Calculated properties

Cu2PtY3Mg3 (No. 189) | PET-OMat-S (machine-learned potential) | E_form: -0.45 eV/atom
In3Au7 (No. 165) | vdW-DF3-opt2 (remark: doubtful: it includes the strain energy of another functional's geometry) | E_form: -0.14 eV/atom
Ir3Cr (No. 221) | DFT (PBEsol) | E_form: -0.21 eV/atom
CuY2Se (No. 63) | DFT-LDA (remark: doubtful: it includes the strain energy of another functional's geometry) | E_form: -1.05 eV/atom
PtSbAs (No. 14) | hybrid DFT (HSE06) (remark: doubtful: it includes the strain energy of another functional's geometry) | E_form: -0.60 eV/atom
In2Ni6N (No. 225) | DFT (PBEsol) | E_form: -0.18 eV/atom
Hf2VTa6C6 (Immm) | DFT (r2SCAN) | E_form: -0.71 eV/atom
HfTi2N2 (Immm) | DFT (PBEsol) | E_form: -1.68 eV/atom
VNb2HfN4 (No. 156) | DFT (PBEsol) | E_form: -1.36 eV/atom
Nb6Zr2VCr3 (Cmmm) | DFT (PBEsol) | E_form: 0.13 eV/atom
Ga2ZnAu2La (No. 164) | PET-MAD-S 1.6 (machine-learned potential) | E_form: -0.58 eV/atom
La4SiAs2Se (P2/m) | r2SCAN+SOC (remark: doubtful: it includes the strain energy of another functional's geometry) | E_form: -1.70 eV/atom
Zn8Cu3Sr3 (No. 71) | DFT (r2SCAN) | E_form: -0.17 eV/atom
W4Mo3TaB4 (No. 38) | DFT (r2SCAN) | E_form: -0.35 eV/atom
ZrHf4STe9 (No. 8), sheet, 1 layer | r2SCAN+D3(BJ) | E_form: -0.99 eV/atom
Zn2Al2Au2Sc3 (No. 8) | r2SCAN-L (remark: doubtful: it includes the strain energy of another functional's geometry) | E_form: -0.57 eV/atom
RbCsH2Br2Cl2 (No. 5) | hybrid DFT (HSE06) | E_form: -1.26 eV/atom
Rh3Ni4 (I4/mmm) | DFT-LDA (remark: doubtful: it includes the strain energy of another functional's geometry) | E_form: 0.10 eV/atom
Ga5N2P2Sb (No. 160) | PET-MAD-S 1.6 (machine-learned potential) | E_form: -0.16 eV/atom
Hg3CdSe4 (No. 215) | r2SCAN+D4 (remark: doubtful: it includes the strain energy of another functional's geometry) | E_form: -0.35 eV/atom
SrBa2Cl6 (No. 189) | PET-OMat-S (machine-learned potential) | E_form: -2.70 eV/atom
PtIrBa6 (No. 148) | DFT (PBEsol) | E_form: -0.30 eV/atom
Ga2In2TeSe2S (No. 6) | rev-vdW-DF2 | E_form: -0.47 eV/atom
Li2RbF3 (No. 71) | DFT (PBEsol) | E_form: -2.84 eV/atom
Mg4ZnSSe4 (P1) | PBEsol+D3(BJ) (remark: doubtful: it includes the strain energy of another functional's geometry) | E_form: -1.11 eV/atom
TiLu2O5 (No. 63) | MACE-MPA-0+D3(BJ) (machine-learned potential) | E_form: -3.66 eV/atom
In2Sc4O (No. 139) | WC (remark: doubtful: it includes the strain energy of another functional's geometry) | E_form: -1.19 eV/atom
Zn4CdSe4Te (No. 44) | r2SCAN+D3(BJ) (remark: doubtful: it includes the strain energy of another functional's geometry) | E_form: -0.73 eV/atom
SnGePt2O8 (No. 71) | DFT (r2SCAN) | E_form: -1.19 eV/atom
Hf3Se4Te2 (No. 12) | DFT (r2SCAN) (remark: doubtful: it includes the strain energy of another functional's geometry) | E_form: -1.36 eV/atom
Sc3RhAl3Si2 (P-62m) | DFT (r2SCAN) | E_form: -0.91 eV/atom
Au2BaSi (No. 141) | MS-B86bl (remark: doubtful: it includes the strain energy of another functional's geometry) | E_form: -0.54 eV/atom